Simulation summary

Within rev-vdW-DF2, CF2C(O)CHC(CF3)O adsorbed on Ru(0001) is found to have a shortest interfacial O–Ru bond, adsorbate O to surface Ru of 2.04 Å, a shortest interfacial C–Ru bond, adsorbate C to surface Ru of 2.09 Å, an O-C bond length of the adsorbed species of 1.30 Å, a maximum C–C bond distance in the adsorbate of 1.54 Å and a r_max(C–F), adsorbate-internal bonds of 1.38 Å.